Simulation summary

clean (110) surface of tungsten, reaction C4H9* + H2O → C4H10 + OH* at a full inhibitor layer of butanethiol (bound by BuSH → C4H9* + S* + ½ H2; 2.7 per nm²), at a gas pressure of 10 Pa, in a 1.48 nm² simulation cell by transition-state theory on rev-vdW-DF2//r²SCAN+rVV10 (remark: r2SCAN+rVV10 missed its lab check on layers' densities and losses; includes a rearrangement of the surface) => Arrhenius activation energy of the surface reaction starting from the adsorbed state at 250 °C 0.82 eV, log10 of the forward rate constant from the adsorbed state (s⁻¹) at 250 °C 4.9